Computed values

Task: estimate the PBE result for Pb2SSe (P3m1, No. 156).
Answer: electron effective mass 0.31 mₑ

Task: estimate the PW91 result for Na3Li3CdBr8 (C2/m, No. 12).
Answer: electron effective mass 0.40 mₑ

Q: What does PBE give for CaHfS3 (P3m1)?
A: The electron effective mass is 0.97 mₑ.

Q: What does PBEsol give for InGaAl2O6 (Cm, No. 8) ((100)-plane biaxial strain: +4.5%)?
A: The electron effective mass is 0.28 mₑ.

Q: What does r2SCAN give for ZrSnGe4Si2O16 (Cm, No. 8)?
A: The electron effective mass is 0.35 mₑ.

Q: What does LDA give for Al2SeS (P-6m2, No. 187)?
A: The electron effective mass is 0.48 mₑ.

Task: estimate the PBE+D3 result for LaAlO3 (Imma) (-1% biaxial strain in the (001) plane).
Answer: electron effective mass 0.66 mₑ

Q: What does rev-vdW-DF2 give for GeSi3O8 (P-4m2, No. 115) (P = 3 GPa)?
A: The electron effective mass is 0.85 mₑ.

Task: estimate the r2SCAN result for Cs2LiInCl6 (R-3m, No. 166) ((0001)-plane biaxial strain: +0.8%).
Answer: electron effective mass 0.85 mₑ

In experiments on unstrained WO3 (P21/c), the electron mass is 0.9 m_e (298 K, approximate value).
Q: What does r2SCAN give for tungstia (WO3) (Cmcm, No. 63) (sheared by +3% between the [001] and [100] axes)?
A: The electron effective mass is 0.38 mₑ.

Task: estimate the PBE+D3(BJ) result for InGaSe2 (P-3m1, No. 164) ((0001)-plane biaxial strain: +1.2%) (remark: doubtful: the gap is so narrow that the bands may be inverted).
Answer: electron effective mass 0.06 mₑ

Q: What does PBEsol give for YAl3O6 (R3, No. 146)?
A: The electron effective mass is 0.43 mₑ.

Task: estimate the PBEsol result for a 2D form of ScSbTe3.
Answer: electron effective mass 0.20 mₑ

Task: estimate the PBEsol result for CaZnO2 (Cmmm).
Answer: electron effective mass 0.34 mₑ

As measured, SnS (orthorhombic, Pnma) has an electron mass of 0.45 m_e (density-of-states).
Task: estimate the rev-vdW-DF2 result for beta-stannous sulfide (Cmcm, No. 63).
Answer: electron effective mass 0.20 mₑ

Task: estimate the LDA (VWN) result for magnesium germanium nitride (MgGeN2) (P3m1, No. 156) (remark: doubtful: the gap is so narrow that the bands may be inverted).
Answer: electron effective mass 0.12 mₑ